DFT results

At the TPSS level, rutile SnO2 (space group P42/mnm) shows a CBM effective mass of 0.18 m_0. Experiment gives it an electron mass of 0.3 m_e (density-of-states). At the LAK level, HfSiC$_2$ (space group P-4m2, #115) (remark: doubtful: the gap is so narrow that the bands may be inverted) shows a CBM effective mass of 0.40 m_0. According to PBE, ScInYN3 (space group P3m1) has a CBM effective mass of 0.48 m_0. According to PBE, O3-NaScO2 (space group R-3m) (+2% biaxial strain in the (0001) plane, other dimensions held) has a CBM effective mass of 1.26 m_0.